Calculated properties

2H-tungsten diselenide (P6₃/mmc), Ti_{W} center, 2H structure, lattice parameters fixed at measured values, net charge -2 by r2SCAN meta-GGA → Bader charge of Se (mean over 6 atoms 2.5 Å from the defect's centre) -0.66 e, Bader charge of W (mean over 6 atoms 3.3 Å from the defect's centre) 1.05 e, Bader charge of Se (mean over 3 atoms 4.1 Å from the defect's centre) -0.57 e